{"compound": "ordered Si0.5Ge0.5 (11-20)", "space_group": "P3m1, #156", "system": "4.0 Å film, hydrogen-capped", "method": "PET-OMAD-S (machine-learned potential)", "surface energy relative to the bulk and H2 molecules [J/m²]": 0.214}
{"compound": "diamond-cubic Ge (111)", "system": "19.7 Å film, hydrogen-capped", "method": "DFT (PBEsol)", "surface energy relative to the bulk and H2 molecules [J/m²]": 0.292}
{"compound": "diamond cubic Si (110)", "system": "11.6 Å film, hydrogen-capped", "method": "DFT (PBEsol)", "remark": "doubtful: it includes the strain energy of another functional's geometry", "surface energy relative to the bulk and H2 molecules [J/m²]": 0.183}
{"compound": "2H-SiC (11-20)", "space_group": "P63mc, #186", "system": "4.6 Å film, hydrogen-capped", "method": "WC", "remark": "doubtful: it includes the strain energy of another functional's geometry", "surface energy relative to the bulk and H2 molecules [J/m²]": -0.037}